DFT results

A (100) slab of NbIr$_{8}$ in I4/mmm (8.2-Å-thick slab) was studied in PBEsol, where its work function Φ equals 4.94 eV.

Within r²SCAN, a slab cut parallel to the (010) plane of Pd$_{6}$AuZn$_{2}$ (t$_{film}$ ≈ 11 Å, surface ∥ parent {001}_tet) is found to have a work function Φ of 4.89 eV.

A (110) slab of Mg$_{2}$La$_{8}$In in C2/m (10.4-Å-thick slab) was studied in PBEsol, where its work function Φ equals 2.88 eV.

Within r2SCAN+SOC, a (001) slab of ScIrAl$_{2}$ in Cmcm (7.0-Å-thick slab) is found to have a work function Φ of 4.03 eV.